crystal & symmetry & method & remark & formation energy per atom [eV/atom] \\
\hline
CaHN & Pnma & DFT (PBEsol) & - & -0.88 \\
In$_{2}$GaP$_{2}$Sb & I$\bar{4}$m2 & PET-OMat-S (machine-learned potential) & - & -0.17 \\
K$_{2}$BaSrI$_{6}$ & R3 & SCAN+rVV10 & - & -2.03 \\
Al$_{3}$B$_{2}$P$_{4}$Sb & R3m & N12 & - & -0.04 \\
ordered AuBr$_{0.5}$I$_{0.5}$ & P4$_{2}$cm & r2SCAN meta-GGA & doubtful: it includes the strain energy of another functional's geometry & -0.22 \\
Sc$_{3}$Au$_{2}$Zn$_{3}$ & P$\bar{6}$2m & r2SCAN+SOC & - & -0.57 \\
YAuZnIn & F-43m & PET-OMAD-S (machine-learned potential) & - & -0.56 \\
SnHfF$_{6}$ & Fm$\bar{3}$m & r2SCAN meta-GGA & - & -3.44 \\
MgCuPdZn & F$\bar{4}$3m & DFT (PBEsol) & - & -0.35 \\
Y$_{4}$S$_{4}$TeSe & C2/m & HSE06 hybrid DFT & - & -2.21 \\
RuRh$_{4}$Ga$_{5}$ & P4/mmm & SevenNet-0 (machine-learned potential) & - & -0.65 \\
Ti$_{2}$VMo$_{2}$ & R$\bar{3}$m & PET-MAD-S 1.6 (machine-learned potential) & - & -0.12 \\
Ga$_{3}$Al$_{2}$P$_{2}$N$_{3}$ & R3m & r2SCAN meta-GGA & - & -0.52 \\
CaHfSb2 & R3m & MACE-MPA-0 (machine-learned potential) & - & -0.69 \\
Cu$_{2}$VTe$_{3}$S & Cm & r2SCAN meta-GGA & doubtful: it includes the strain energy of another functional's geometry & -0.32 \\
AuPS2 & Pm & r2SCAN+D3(BJ) & - & -0.21 \\
AuCuInGaTeSe3 & P1 & PET-OMat-S (machine-learned potential) & - & -0.35 \\
CdHg3Se3Te & R3m & DFT-LDA & - & -0.23 \\
Mg4ZnSe5 & I4/m & WC & - & -1.16 \\
HfZr$_{2}$TiN$_{2}$ & Amm2 & MS0 & doubtful: it includes the strain energy of another functional's geometry & -1.28 \\
CaSr3Zn2 & P4mm & HSE06 hybrid DFT & doubtful: it includes the strain energy of another functional's geometry & -0.09 \\
Ti3TaGe2 & P-3m1 & r2SCAN meta-GGA & - & -0.54 \\
Ni8AgAu & P2/m & SevenNet-l3i5 (machine-learned potential) & - & 0.16 \\
ilmenite cadmium metastannate & - & r2SCAN+D3(BJ) & doubtful: it includes the strain energy of another functional's geometry & -1.74 \\